{"compound": "HBr adsorbed on a freestanding MoS2 monolayer with one S vacancy per 16 top-layer S sites", "system": "adsorbed as the whole molecule, 0.72 per square nanometre", "method": "r2SCAN+rVV10", "shortest nonbonded distance from H of the adsorbed species to Mo of the substrate surface [Å]": 3.26, "largest change in Br-H bond length on adsorption [Å]": 0.017}
{"compound": "Si", "system": "substitutional Y impurity (Y_Si), charge 0, spin 1/2, about C1 symmetry, nucleus: Si with 4 Si at 2.32 to 2.37 Å, 2.32 Å from the atom with the most spin", "method": "HSE", "remark": "sensitive to the k-mesh; the isotropic part lacks core polarization", "eigenvalue of A(²⁹Si) closest to zero [MHz]": -27.8, "middle principal silicon-29 HFC value by magnitude [MHz]": -28.3, "²⁹Si principal hyperfine coupling constant of largest magnitude [MHz]": -36.6}
{"compound": "protonolysis reaction MoF6(g) + N2H4(g) → Mo(NH2NH)F5(g) + HF(g)", "method": "r2SCAN-D4//ωB97X-D3(BJ)", "remark": "the same calculation in ωB97M-V missed its lab check on transition metals' reaction enthalpies", "enthalpy change of the reaction at 298 K [kJ/mol]": -21.0}
{"compound": "amorphous In-Ga-Zn oxide (In:Ga:Zn = 4:1:1)", "system": "Zn atom (bonded to 4 O; 3.90 Å from the defect) at interstitial H (charge -1; as H on metal; nearest metals In at 1.9 Å, Zn at 2.0 Å, In at 2.0 Å, Ga at 3.2 Å and In at 3.5 Å)", "method": "r²SCAN", "remark": "such values missed their lab check; a learned potential made the glass; usually not the lowest form at this charge", "⁶⁷Zn C_Q [MHz]": 47.1, "EFG tensor asymmetry": 0.51}